- NaTlPtO4 (Imma): DFT (r2SCAN) formation energy relative to the convex hull 49 meV atom⁻¹, E_coh 3.90 eV atom⁻¹, theoretical density 8.15 g/cc, DFT+SOC formation energy -1.012 eV atom⁻¹